Simulation summary

* GeSi2Se6 (C2/c), at 300 K: r2SCAN+rVV10 heat-carrier mean free path (median) 31 nm, median vg of heat-carrying phonons 1.8 km s⁻¹, median relaxation time τ of the heat carriers 16 ps
* triclinic NiZnP₂O₇ (P1̄, no. 2): r2SCAN+U mean Zn on-site force constant 124 N/m, mean Ni on-site force constant 197 N/m, mean P on-site force constant 1013 N/m, mean O on-site force constant 368 N/m
* Cu2(OH)3Cl (P21/m): r2SCAN+rVV10 copper phonon band centre 197 cm⁻¹, oxygen phonon band centre 467 cm⁻¹, hydrogen phonon band centre 1658 cm⁻¹, chlorine phonon band centre 133 cm⁻¹
* monoclinic C₈H₁₀Mn₃N₈O₁₀ (P2₁/c, no. 14): r2SCAN+rVV10 rms displacement u_rms of Mn along [100] at T = 298 K 0.116 angstrom, b-axis RMS displacement of Mn at 298 K 0.108 angstrom, rms displacement of Mn along c at 298 K 0.132 angstrom, rms displacement u_rms of C along [100] at T = 298 K 0.107 angstrom, b-axis RMS displacement of C at 298 K 0.094 angstrom, rms displacement of C along c at 298 K 0.122 angstrom